hexagonal BN: calculated and measured properties

Longitudinal speed of sound: calculated: r2SCAN+rVV10 10.9 km/s | measured: 5.03 km/s (hexagonal)
Lattice constant a: calculated: rVV10 2.516 Å; rev-vdW-DF2 2.512 Å; r2SCAN+rVV10 2.501 Å | measured: 2.504 Å (hexagonal (h-BN))
Hole mobility at 300 K: calculated: PBEsol on HSE06 bands+SOC 85.29 cm²/(V s) | measured: 20 cm²/(V s) (hexagonal (h-BN))
C44: calculated: r2SCAN+rVV10 3.9 GPa; GFN1-xTB (tight binding) 0.71 GPa; rev-vdW-DF2 3.91 GPa; LDA 4.33 GPa | measured: 6.2 GPa (hexagonal, Raman spectroscopy)
Formation energy: calculated: r2SCAN+D4 -1.402 eV/atom; LDA -1.53 eV/atom; PBE+D2 -1.269 eV/atom; optB88-vdW -1.607 eV/atom; the RPA on formation and cohesion (on r2SCAN's orbitals) -1.3 eV/atom; RPA@r2SCAN -1.297 eV/atom; rev-vdW-DF2 -1.356 eV/atom; optB86b-vdW -1.35 eV/atom; rVV10 -1.334 eV/atom; vdW-DF-cx -1.505 eV/atom; r2SCAN+rVV10 -1.409 eV/atom; HSE06+D3 -1.355 eV/atom | measured: -60.2 kcal/mol, or -1.31 eV/atom (formation enthalpy, hexagonal, 298 K, fluorine combustion calorimetry); -251 kJ/mol, or -1.301 eV/atom (formation enthalpy, hexagonal (h-BN), 298 K)
Electron mobility at 300 K: calculated: PBEsol on HSE06 bands+SOC 51.82 cm²/(V s) | measured: 50 cm²/(V s) (hexagonal)